GW (G₀W₀@r²SCAN) gives Al2GeS(1 1 0) (I-42d) (slab thickness = 7.9 Å) a calculated electronic band gap of 1.8 eV.
r²SCAN gives neutral v(Si) (site 1 of 3) in calcium titanium platinum silicide Ca2TiPt3Si4 (P-4m2) (periodic cell with 40 atoms) a mean outward NN displacement Δr around the defect of 0.030 Å and a maximum host-atom displacement of 0.079 Å.
GGA-PBEsol predicts that neutral In(Ga) (site 1 of 3) in indium gallium aluminum arsenide InGa3Al3As7 (R3m) (relative to the pure elements, supercell of 42 atoms) (remark: doubtful: it relaxed to a cell whose proportions differ from the given one's by over 8%) has a defect formation enthalpy ΔHf of 0.3 eV.
OFR2 gives S substituting for O (next to 2 As and 1 Ru) in RuAsO4 (I41md) (1 in 16) a DOS within ~0.4 eV of EF of 0.387 states/eV per atom.
DFT-LDA gives Sr2PbS3 (C2/c) a directional harmonic mean hole mass ⟨1/mh*⟩⁻¹ of 1.014 m0.
PET-MAD-S 1.6 (machine-learned potential) predicts that Y3PdAg2 intermetallic (P4/mmm) has an E_f of -0.5 eV/atom.
r²SCAN predicts that the (1 1 0) surface of strontium palladium telluride SrPdTe (I4_1md) (slab thickness = 14.1 Å) has a CBM depth below vacuum of 3.1 eV.
DFT-LDA gives the (100) surface of WRhPt (Imm2) (4.1 Å film) a calculated electronic band gap of 0.0 eV.